Simulation summary

compound; space group; method; result
CsScSe2; R-3m; PBEsol; "C13 25.36 GPa; C33 92.25 GPa; C44 27.72 GPa; ν_H 0.247; polycrystalline longitudinal sound velocity 3.932 km s⁻¹; polycrystalline transverse sound velocity 2.279 km s⁻¹"
SnRbAs; P3m1, trigonal; LDA; "C13 19.93 GPa; C33 45.92 GPa; C44 18.42 GPa; ν_H 0.271; polycrystalline longitudinal sound velocity 3.362 km s⁻¹; polycrystalline transverse sound velocity 1.886 km s⁻¹"
Pb2PtNi; P-3m1, trigonal; HSE06; "C13 75.03 GPa; C33 200.2 GPa; C44 50.08 GPa; ν_H 0.336; polycrystalline longitudinal sound velocity 3.392 km s⁻¹; polycrystalline transverse sound velocity 1.685 km s⁻¹"
Ca2SrS3; P-3m1, trigonal; PBEsol; "C13 38.07 GPa; C33 100.1 GPa; C44 47.27 GPa; ν_H 0.229; polycrystalline longitudinal sound velocity 5.992 km s⁻¹; polycrystalline transverse sound velocity 3.555 km s⁻¹"
AlHgSBr; P3m1, trigonal; LDA; "C13 9.42 GPa; C33 35.04 GPa; C44 6.14 GPa; ν_H 0.287"
Cd2PAt; I-42d, tetragonal; PBEsol; "C13 32.88 GPa; C33 50.79 GPa; C44 15.32 GPa; ν_H 0.364; polycrystalline longitudinal sound velocity 2.931 km s⁻¹; polycrystalline transverse sound velocity 1.355 km s⁻¹"
InRh2Ba; R-3m, rhombohedral; PBEsol; "C13 19.08 GPa; C33 85.95 GPa; C44 11.82 GPa; polarization-averaged intraband plasma energy 3.603 eV; in-plane Drude plasma frequency 4.196 eV; intraband plasma energy for polarisation parallel to the c axis 1.928 eV"
Al4InP5; I-4, tetragonal; r²SCAN; "C13 64.67 GPa; C33 130.2 GPa; C44 62.99 GPa; ν_H 0.264; empirical Vickers hardness estimate 7.296 GPa; polycrystalline longitudinal sound velocity 7.172 km s⁻¹"
Sn2BaTe3; P-3m1, trigonal; PBEsol; "C13 33.77 GPa; C33 63.80 GPa; C44 39.24 GPa; ν_H 0.262; polycrystalline longitudinal sound velocity 3.452 km s⁻¹; polycrystalline transverse sound velocity 1.960 km s⁻¹"
Zn5HgS5Se; P3m1, trigonal; PBEsol; "C13 45.67 GPa; C33 136.6 GPa; C44 24.73 GPa; ν_H 0.322; polycrystalline longitudinal sound velocity 4.636 km s⁻¹; polycrystalline transverse sound velocity 2.374 km s⁻¹"
Ga2AlLaO6; R-3, rhombohedral; PBEsol; "C13 75.31 GPa; C33 277.8 GPa; C44 45.23 GPa; ν_H 0.303; polycrystalline longitudinal sound velocity 6.724 km s⁻¹; polycrystalline transverse sound velocity 3.576 km s⁻¹"
Ni2ZrZn; P4/mmm, tetragonal; HSE06; "C13 114.8 GPa; C33 204.3 GPa; C44 35.07 GPa; ν_H 0.367"
Mg2AgGaSe4; I-42m; PBEsol; "C13 45.88 GPa; C33 62.53 GPa; C44 21.83 GPa; ν_H 0.361; polycrystalline longitudinal sound velocity 4.085 km s⁻¹; polycrystalline transverse sound velocity 1.904 km s⁻¹"
ZnAu2Pd; I-4m2, tetragonal; PBEsol; "C13 150.0 GPa; C33 211.5 GPa; C44 49.72 GPa; polarization-averaged intraband plasma energy 7.020 eV; in-plane Drude plasma frequency 6.060 eV; intraband plasma energy for polarisation parallel to the c axis 8.626 eV"
La2SbTe; P4/mmm, tetragonal; PBEsol; "C13 13.04 GPa; C33 159.0 GPa; C44 16.33 GPa; polarization-averaged intraband plasma energy 3.740 eV; in-plane Drude plasma frequency 3.712 eV; intraband plasma energy for polarisation parallel to the c axis 3.796 eV"
Al2ZnTe4; I-4, tetragonal; PBEsol; "C13 26.32 GPa; C33 52.49 GPa; C44 28.73 GPa; ν_H 0.247; polycrystalline longitudinal sound velocity 3.535 km s⁻¹; polycrystalline transverse sound velocity 2.049 km s⁻¹"